TcPdAl₂ in P4/mmm, #123 was studied in r²SCAN, where its ρ equals 7.71 g/cm3, its energy relative to the most stable decomposition products equals -5 meV/atom, its atomization energy per atom equals 5.10 eV atom⁻¹ and its DOS(E_F) equals 0.47 per eV per atom.
Ti₆ZnSb in P-6m2, #187 was studied in r²SCAN, where its ρ equals 5.82 g/cm3, its energy relative to the most stable decomposition products equals 29 meV/atom, its atomization energy per atom equals 4.28 eV atom⁻¹ and its DOS(E_F) equals 0.74 per eV per atom.
Within r²SCAN, Ag₂GeTeS₂ in Cc, #9 is found to have a ρ of 5.46 g/cm3, an energy relative to the most stable decomposition products of 58 meV/atom and an atomization energy per atom of 3.16 eV atom⁻¹.
When AlTaO4 (alumotantite, Pbcn) is measured, the density is 7.47 g/cm³. AlTaO₄ (aluminium tantalate) in Cmmm, #65 was studied in r²SCAN, where its ρ equals 7.29 g/cm3, its energy relative to the most stable decomposition products equals 57 meV/atom and its atomization energy per atom equals 6.97 eV atom⁻¹.
Pt₅Be₃ in P4/mmm, #123 was studied in r²SCAN, where its ρ equals 16.88 g/cm3, its energy relative to the most stable decomposition products equals 0 meV/atom, its atomization energy per atom equals 5.62 eV atom⁻¹ and its DOS(E_F) equals 0.30 per eV per atom.
YTiSbO₆ in P312, #149 was studied in r²SCAN, where its ρ equals 5.23 g/cm3, its energy relative to the most stable decomposition products equals 20 meV/atom and its atomization energy per atom equals 6.00 eV atom⁻¹.
Within r2SCAN+rVV10, Rb₂K₂OBr₂ in I4/mmm, #139 is found to have a ρ of 3.13 g/cm3, an energy relative to the most stable decomposition products of -6 meV/atom and an atomization energy per atom of 2.99 eV atom⁻¹.
Within r²SCAN, ScAuGe in P6₃mc, #186 is found to have a ρ of 9.33 g/cm3, an energy relative to the most stable decomposition products of -51 meV/atom, an atomization energy per atom of 4.56 eV atom⁻¹ and a DOS(E_F) of 0.14 per eV per atom.
Ag₂ZnIn₂S₅ in I-42d, #122 was studied in r²SCAN, where its ρ equals 4.74 g/cm3, its energy relative to the most stable decomposition products equals 14 meV/atom and its atomization energy per atom equals 3.32 eV atom⁻¹.
CaAuBi in F-43m, #216 was studied in r²SCAN, where its ρ equals 9.00 g/cm3, its energy relative to the most stable decomposition products equals -101 meV/atom, its atomization energy per atom equals 3.40 eV atom⁻¹ and its DOS(E_F) equals 0.09 per eV per atom.
Within r2SCAN+rVV10, CuZnAuSnSe₄ in I-4, #82 is found to have a ρ of 6.55 g/cm3, an energy relative to the most stable decomposition products of 81 meV/atom and an atomization energy per atom of 3.34 eV atom⁻¹.
Within r²SCAN, ScZn₁₁Al in C2/m, #12 is found to have a ρ of 6.78 g/cm3, an energy relative to the most stable decomposition products of 10 meV/atom, an atomization energy per atom of 1.97 eV atom⁻¹ and a DOS(E_F) of 0.23 per eV per atom.
Experimentally, BaPd5 (P6/mmm) has a density of 9.66 g/cm³ (CaCu5 type, X-ray density, X-ray powder diffraction). BaPd5 in P6/mmm was studied in r²SCAN, where its ρ equals 9.57 g/cm3, its energy relative to the most stable decomposition products equals -16 meV/atom, its atomization energy per atom equals 4.11 eV atom⁻¹ and its DOS(E_F) equals 0.91 per eV per atom.
Within r²SCAN, TcCo₅In₂ in I4/mmm, #139 is found to have a ρ of 9.40 g/cm3, an energy relative to the most stable decomposition products of 192 meV/atom, an atomization energy per atom of 4.18 eV atom⁻¹ and a DOS(E_F) of 0.52 per eV per atom.
ScZrMnCo₃ in R3m, #160 was studied in r²SCAN, where its ρ equals 7.15 g/cm3, its energy relative to the most stable decomposition products equals 45 meV/atom, its atomization energy per atom equals 4.76 eV atom⁻¹ and its DOS(E_F) equals 0.68 per eV per atom.
Within r²SCAN, Ti5GeSi2 in I4/mcm is found to have a ρ of 4.91 g/cm3, an energy relative to the most stable decomposition products of 31 meV/atom, an atomization energy per atom of 5.33 eV atom⁻¹ and a DOS(E_F) of 0.67 per eV per atom.
As measured, MgC2 (tetragonal, P42/mnm) has a density of 2.1 g/cm³. Within r2SCAN+rVV10, MgC₂ (magnesium dicarbide) in Pmn2₁, #31 (no spin) is found to have a ρ of 2.11 g/cm3 and an atomization energy per atom of 5.44 eV atom⁻¹.
Within r2SCAN+rVV10, Sr₂GaSnN in P2₁/m, #11 is found to have a ρ of 5.10 g/cm3, an energy relative to the most stable decomposition products of 80 meV/atom, an atomization energy per atom of 3.76 eV atom⁻¹ and a DOS(E_F) of 0.10 per eV per atom.
Within r²SCAN, Ba₃Sm₂WO₉ in Immm, #71 is found to have a ρ of 7.03 g/cm3 and an energy relative to the most stable decomposition products of 54 meV/atom.
Within r²SCAN, Sr₄BiNbV₆O₂₂ in P1, #1 is found to have a ρ of 4.57 g/cm3, an energy relative to the most stable decomposition products of 45 meV/atom and an atomization energy per atom of 5.92 eV atom⁻¹.
Within r²SCAN, cation-ordered wurtzite Zn₃WN₄ is found to have a ρ of 7.41 g/cm3, an energy relative to the most stable decomposition products of -187 meV/atom and an atomization energy per atom of 4.35 eV atom⁻¹.
Within r2SCAN+rVV10, Dy2SeS in R3m is found to have a ρ of 8.17 g/cm3, an energy relative to the most stable decomposition products of -7 meV/atom and a DOS(E_F) of 0.13 per eV per atom.
Within r2SCAN+rVV10, In2GeSe in R-3m is found to have a ρ of 5.55 g/cm3, an energy relative to the most stable decomposition products of 154 meV/atom, an atomization energy per atom of 3.19 eV atom⁻¹ and a DOS(E_F) of 0.26 per eV per atom.
CoAu₂O₅ in P-1, #2 was studied in r²SCAN, where its ρ equals 7.79 g/cm3, its energy relative to the most stable decomposition products equals 248 meV/atom, its atomization energy per atom equals 3.49 eV atom⁻¹ and its DOS(E_F) equals 0.11 per eV per atom.